Simulation summary

We ran r2SCAN on a-Fe-B-Ni (20 at.% B and 7 at.% Ni, balance Fe) (remark: a learned potential made the glass) and found that its mass density is 7.435 g/cc, its average CN is 12.155, its bond length (mean) is 2.460 Å and its ΔE<sub>form</sub> is 0.012 eV per atom.
We ran r2SCAN+rVV10 on non-crystalline zinc tin silicon indium oxide (Zn<sub>0.48</sub>Sn<sub>0.28</sub>Si<sub>0.18</sub>In<sub>0.06</sub>O<sub>1.49</sub>) (remark: a learned potential made the glass) and found that its mass density is 5.396 g/cc, its Young's modulus E is 94.660 GPa, its average cation coordination number is 4.795, its bond length (mean) is 1.977 Å and its ΔE<sub>form</sub> is -1.936 eV per atom.
We ran r2SCAN+rVV10 on non-crystalline Se-Te-Ge (23 at.% Te and 22 at.% Ge, balance Se) (remark: a learned potential made the glass) and found that its mass density is 4.56 g/cc.
When a-Fe-B-Ta (18 at.% B and 7 at.% Ta, balance Fe) is calculated with r2SCAN (remark: a learned potential made the glass), the mass density is 8.461 g/cc, the average CN is 12.275, the bond length (mean) is 2.504 Å and the ΔE<sub>form</sub> is 0.040 eV per atom.